ordered Sc0.5In0.5N in P3m1, no. 156, under biaxial strain of +0.75% in the (0001) plane
functional: DFT-PBEsol
lattice strain perpendicular to the (0001) planes: -1.059 %

ScSb in Fm-3m, no. 225, with the lattice vectors of ScBi
functional: rSCAN
N(E) within ~0.2 eV of EF: 0.144 states/eV per atom

ordered Mg0.375Zn0.625S0.875Se0.125 in P3m1, no. 156, under biaxial strain of -2% in the (11-20) plane
functional: PW91
theoretical bandgap: 1.8 eV

WN2 in Fd-3m, no. 227
functional: DFT-r2SCAN
theoretical minimum direct band gap: 0.863 eV

GaAlAs2 in Cm, R3m order
functional: DFT-PBE
energy relative to the P1 ordering: -0.642 meV per atom

AgKI2 in P-3m1, no. 164
functional: DFT-r2SCAN
harmonic mean of the directional hole effective masses: 0.891 m_e

Zn3CTe in Pmmm, no. 47
functional: DFT (LDA)
mass per unit volume: 6.691 g/cm^3
average distance from each atom to its closest neighbor: 2.163 Å
a-axis length: 3.367 Å
lattice parameter b: 3.838 Å
cell parameter along the c axis: 6.448 Å
mean distance d_avg of the 4 nearest atoms from the Te site: 2.707 Å

Ta2PdS4Se2, 2D sheet
functional: DFT-r2SCAN
remark: doubtful
workfunction: 5.4 eV